We ran HSE06 on the (0001) surface of BaAl2Si2O8 (space group P-3) (ending in half a plane of Ba over 3 O, from the bulk band edges) and found that its ionization potential is 6.29 eV.

We ran r2SCAN on the (100) surface of KLi2BO3 (space group Pnma) (ending in K over O, from the bulk band edges) and found that its ionization potential is 4.75 eV.

When a (110)-oriented surface of Na3OCl (space group No. 221) (terminated by a half layer of Na over NaOCl, from the bulk band edges) is calculated with r2SCAN, the ionization potential is 3.13 eV.

When a (001)-oriented surface of LaAsTe (space group No. 62) (terminated by LaTe over As, from the bulk band edges) is calculated with r2SCAN+rVV10, the ionization potential is 4.08 eV.

When the (010) surface of Ag2GeS3 (space group Cmc21) (ending in Ag2S over Ge, from the bulk band edges) is calculated with r2SCAN, the ionization potential is 5.75 eV.

When a (110)-oriented surface of Cu2InGaTe2Se2 (space group No. 5) (terminated by Cu over Se, from the bulk band edges) is calculated with HSE06, the ionization potential is 5.33 eV.

When a (001)-oriented surface of alpha-hafnium oxyphosphate (terminated by HfO3 over OP, from the bulk band edges) is calculated with HSE06, the ionization potential is 7.47 eV.

We ran r2SCAN on the (110) surface of tetragonal LaVO4 (space group I41/amd) (ending in 2 O over LaV, from the bulk band edges) and found that its ionization potential is 7.68 eV.

When a (02-21)-oriented surface of Li2(BH4)(NH2) (space group No. 148) (terminated by H over 2 H, from the bulk band edges) is calculated with HSE06, the ionization potential is 6.88 eV.

When a (01-12)-oriented surface of ternary skutterudite Rh2Ge3Se3 (terminated by Se over 2 Ge, from the bulk band edges) is calculated with r2SCAN, the ionization potential is 4.82 eV.

When the (201) surface of As2Se3 (space group C2/m) (ending in Se over Se and As, from the bulk band edges) is calculated with HSE06, the ionization potential is 5.49 eV.

We ran HSE06 on a (10-10)-oriented surface of Na2PtC2 (space group No. 164) (terminated by Na over PtC2, from the bulk band edges) and found that its ionization potential is 3.38 eV.

When a (010)-oriented surface of BaSr3O4 (space group No. 65) (terminated by Sr2O2 over BaSrO2, from the bulk band edges) is calculated with HSE06, the ionization potential is 4.52 eV.

We ran HSE06 on a (11-1)-oriented surface of CaCoN3 (space group No. 12) (terminated by N over N and CaCoN, from the bulk band edges) and found that its ionization potential is 3.87 eV.

We ran r2SCAN on a (100)-oriented surface of Rb3NaTiO4 (space group No. 14) (terminated by Rb over O, from the bulk band edges) and found that its ionization potential is 3.41 eV.

When a (100)-oriented surface of CaGa2O4 (monocalcium gallate) (space group No. 33) (terminated by 3 O over CaO, from the bulk band edges) is calculated with HSE06, the ionization potential is 7.48 eV.

We ran r2SCAN on a (010)-oriented surface of orthorhombic AGS (terminated by S over AgGa, from the bulk band edges) and found that its ionization potential is 6.17 eV.

When the (102) surface of Ag2InGaSe4 (space group I-4) (ending in Se over Ag2InGaSe2, from the bulk band edges) is calculated with HSE06, the ionization potential is 6.02 eV.

When a (100)-oriented surface of Cd4Te3Se (space group No. 215) (terminated by a half layer of Cd over TeSe, from the bulk band edges) is calculated with r2SCAN+rVV10, the ionization potential is 5.40 eV.

We ran r2SCAN+rVV10 on the (010) surface of Cd4TeSe3 (space group Pmm2) (ending in CdSe over CdSe and CdTe, from the bulk band edges) and found that its ionization potential is 5.73 eV.

We ran r2SCAN+U on a (010)-oriented surface of MnCrF4 (space group No. 14) (terminated by F over F and MnCr, from the bulk band edges) and found that its ionization potential is 5.04 eV.

When a (0001)-oriented surface of WMo2Se2S4 (space group No. 156) (terminated by Se over Mo, Se, S and W, from the bulk band edges) is calculated with r2SCAN+rVV10, the ionization potential is 5.37 eV.

When the (001) surface of AlPSe4 (space group P-42c) (ending in 2 Se over AlP, from the bulk band edges) is calculated with r2SCAN+rVV10, the ionization potential is 5.88 eV.

When the (001) surface of RbCON4H (space group P-1) (ending in 2 N over RbN, from the bulk band edges) is calculated with r2SCAN, the ionization potential is 5.22 eV.